* HfO2(-111) (monoclinic, clean surface), C atom (bonded to 3 H and C; one of 2 alike) of intact adsorbed acetylacetone (enol), coverage 0.76 × 10¹⁴ cm⁻²: HSE06 ΔSCF on r2SCAN+rVV10 geometries (remark: not checked against measurements; at best metastable, as a reacted form is lower) C 1s BE shift relative to the free Hacac molecule (C bonded to 3 H and C), 2-atom average -1.05 eV
* α-cristobalite SiO2(101) surface with 4.9 single silanol groups per nm², C atom (in C6H19AlHfN3O2; bonded to 3 H and N; one of 6 alike) of the adsorbed product of the step Al-O-H* + Hf(NMe2)4 → Al-O-Hf(NMe2)3* + HNMe2 (earlier: AlMe3 monomer binds at O-H and loses Me as CH4, then H2O replaces the grafted group's Me with OH, releasing CH4 (twice)), coverage 0.61 × 10¹⁴ cm⁻²: PBEsol ΔSCF on r2SCAN+rVV10 geometries (remark: not checked against measurements; the product may have lower forms) core-level C 1s binding-energy shift relative to C bonded to 3 H and N in gaseous Hf(NMe2)4, a mean over 8 such atoms -0.06 eV
* (10-10) surface of β-Si3N4 with NH2 and NH coverages of 4.5 and 4.5 nm⁻², C atom (bonded to 3 H and Ga; C-Ga 1.99 Å) of intact adsorbed GaMe3, coverage 0.76 × 10¹⁴ cm⁻²: r2SCAN ΔSCF on r2SCAN+rVV10 geometries (remark: not checked against measurements) EB(C 1s) − EB(C 1s, C bonded to 3 H and Ga in gas-phase GaMe3) -2.02 eV, initial-state term of the C 1s core-level shift versus C with 3 H and Ga neighbours in GaMe3 vapour -1.16 eV, final-state (screening) contribution to the C 1s core-level shift relative to C bonded to 3 H and Ga in gaseous GaMe3 -0.86 eV
* (2×2)-O_hcp/Ru(0001) at θ_O = 0.25, C atom (in CH3; bonded to 3 H, and to Ru of the surface) of reacted ZnMe2 (split into CH3Zn (on Ru) and CH3 (on Ru)), coverage 0.99 × 10¹⁴ cm⁻²: RPBE ΔSCF on r2SCAN+rVV10 geometries (remark: not checked against measurements; other products may be lower) ΔBE C 1s + φ (ref. C bonded to 3 H and Zn in gaseous ZnMe2, φ of the adsorbate-free surface) -2.09 eV
* OH-terminated m-ZrO2(-111) (4.5 bridging OH nm⁻²), C atom (bonded to 3 H and C) of intact adsorbed BuNH2, coverage 0.75 × 10¹⁴ cm⁻²: r2SCAN ΔSCF on r2SCAN+rVV10 geometries (remark: not checked against measurements; a bond of the surface opens) core-level C 1s binding-energy shift (relative to C bonded to 3 H and C in gaseous BuNH2) -1.08 eV, initial-state part of the C 1s shift (relative to C bonded to 3 H and C in gaseous BuNH2) 0.03 eV, final-state (screening) part of the C 1s shift (relative to C bonded to 3 H and C in gaseous BuNH2) -1.11 eV